| Crystal | Space group | Theory | Remark | Result |
|---|---|---|---|---|
| SSeZr | P3m1 | r²SCAN | - | hole effective mass in the heaviest direction 5.42 m₀; VB1–VB2 splitting at the VBM 0.00 eV; smallest splitting between the lowest and next conduction bands near the conduction band minimum 1.96 eV; smallest energy separation to the next band among states near the valence band maximum 0.00 eV; averaged effective mass of the heavier carrier type (electron or hole) 0.71 m₀ |
| GeS4Sr3 | R3m | r²SCAN | - | hole effective mass in the heaviest direction 0.53 m₀; VB1–VB2 splitting at the VBM 2.30 eV; smallest splitting between the lowest and next conduction bands near the conduction band minimum 0.66 eV; smallest energy separation to the next band among states near the valence band maximum 2.14 eV |
| LaAgO2 | R-3m | r²SCAN | - | hole effective mass in the heaviest direction 4.85 m₀; VB1–VB2 splitting at the VBM 0.13 eV; smallest splitting between the lowest and next conduction bands near the conduction band minimum 1.93 eV; smallest energy separation to the next band among states near the valence band maximum 0.00 eV |
| OPb4Se3 | P4/nmm | r2SCAN+rVV10 | - | hole effective mass in the heaviest direction 6.87 m₀; VB1–VB2 splitting at the VBM 0.13 eV; smallest splitting between the lowest and next conduction bands near the conduction band minimum 0.00 eV; smallest energy separation to the next band among states near the valence band maximum 0.00 eV |
| LaCd2SbO6 | P-1 | r²SCAN | - | hole effective mass in the heaviest direction 6.75 m₀; VB1–VB2 splitting at the VBM 0.24 eV; smallest splitting between the lowest and next conduction bands near the conduction band minimum 2.51 eV; smallest energy separation to the next band among states near the valence band maximum 0.16 eV; energy separation between the CBM and the opposite-spin conduction band edge 0.00 eV; depth of the highest opposite-spin valence state below the valence band maximum 0.00 eV |
| O2PbZn | P4mm | r²SCAN | or more | hole effective mass in the heaviest direction 50 m₀ |
| gold monochloride | I4_1/amd | r²SCAN | - | hole effective mass in the heaviest direction 1.93 m₀; VB1–VB2 splitting at the VBM 0.66 eV; smallest splitting between the lowest and next conduction bands near the conduction band minimum 0.04 eV; smallest energy separation to the next band among states near the valence band maximum 0.57 eV; maximum electron or hole effective mass over all directions (r2SCAN) 1.93 m₀; r2SCAN DOS effective mass of the heavier carrier (electron or hole) 0.91 m₀ |
| Ca2ThP2Br2 | R-3m | r2SCAN+rVV10 | or more | hole effective mass in the heaviest direction 50 m₀ |
| CaGe3Te4 | Pm-3m | r2SCAN+rVV10 | - | hole effective mass in the heaviest direction 0.07 m₀; VB1–VB2 splitting at the VBM 0.00 eV; smallest splitting between the lowest and next conduction bands near the conduction band minimum 0.00 eV; smallest energy separation to the next band among states near the valence band maximum 0.00 eV; averaged effective mass of the heavier carrier type (electron or hole) 0.18 m₀ |
| MgCdO2 | Fd-3m | r²SCAN | - | hole effective mass in the heaviest direction 2.183 m₀; VB1–VB2 splitting at the VBM 0.00 eV |
| B2InO6Sc | R-3 | r²SCAN | - | hole effective mass in the heaviest direction 2.97 m₀; VB1–VB2 splitting at the VBM 0.54 eV; smallest splitting between the lowest and next conduction bands near the conduction band minimum 0.59 eV; smallest energy separation to the next band among states near the valence band maximum 0.28 eV; energy separation between the CBM and the opposite-spin conduction band edge 0.00 eV; depth of the highest opposite-spin valence state below the valence band maximum 0.00 eV |
| NNaSn | P6_3mc | r²SCAN | - | hole effective mass in the heaviest direction 3.15 m₀; VB1–VB2 splitting at the VBM 0.92 eV; smallest splitting between the lowest and next conduction bands near the conduction band minimum 1.37 eV; smallest energy separation to the next band among states near the valence band maximum 0.46 eV; average in-plane electron effective mass (r2SCAN) 0.23 m₀ |